DFT results

## H₂PO₄⁻-mediated Si–O bond scission in the SiO₂ model cluster Si(OH)₃-OSiH₃ in water, 3 further explicit waters, etchant at 1 mol/L, associative path
ωB97M-V/C-PCM//B3LYP-D4 results
remark: this method missed its lab check
Gibbs free energy of association of the separated reactants into the reactant complex at 25 °C: 0.0 kJ mol⁻¹
ΔG_TS1 relative to the sum of the isolated reactants (Si–O bond making, T = 25 °C): 26.0 kJ mol⁻¹
ΔG of the first intermediate (adduct) vs. separated reactants at 25 °C: 21.1 kJ mol⁻¹
ΔG of TS2 vs. separated reactants (H transfer, 25 °C): 56.6 kJ mol⁻¹
Gibbs free energy change from the separated reactants to the second intermediate, an adduct, at 25 °C: 54.8 kJ mol⁻¹
ΔG(separated reactants → product complex) at 25 °C: 7.6 kJ mol⁻¹

## aqueous cleavage of the Si-O bond of Si(CH3)3-OSi(OH)3 (a cluster model of a silylated oxide or low-k film) by two HF, 3 further explicit waters, etchant at 1 mol/L, its parts already together, direct path with no adduct
ωB97M-V/SMD//B3LYP-D4 results
remark: this method missed its lab check
Gibbs free energy of association of the separated reactants into the reactant complex at 25 °C: 30.5 kJ mol⁻¹
G_rel of the TS (Si–F formation + Si–O scission + 5 H transfers, 25 °C, zero at isolated reactants): 90.9 kJ mol⁻¹
ΔG(separated reactants → product complex) at 25 °C: 12.0 kJ mol⁻¹